First-principles data

Crystal  Symmetry  System  Functional  Result  experiment
wolframite-type WMgO$_4$  P2/c  -  GW (G₀W₀@HSE06)  calculated widest gap near the Fermi level 5.563 eV; calculated gap between filled and empty levels 5.563 eV  band gap 4.06 eV (wolframite, direct, optical absorption)
NaLi2AsO4  Pmn21  Cl substituting for O (site 2 of 3), 1 in 16  DFT-HSE06  calculated widest gap near the Fermi level 2.667 eV; calculated gap between filled and empty levels 1.830 eV; net spin moment of the cell 1 μB; largest spin moment on one atom 0.159 μB  -